DFT results

ωB97X-D3(BJ) predicts that the homogeneous gas reaction WO2Cl2 + NH3 → W(NH2O)(OH)Cl2 (addition route) has a q(W) (Hirshfeld, product) of 0.53 e and a q(N) (Hirshfeld, product) of -0.08 e. ωB97X-D3(BJ) predicts that gas-phase NH3 activation by W(CO)5 through oxidative addition to yield WH(NH2)(CO)5 has a q(W) (Hirshfeld, product) of 0.12 e.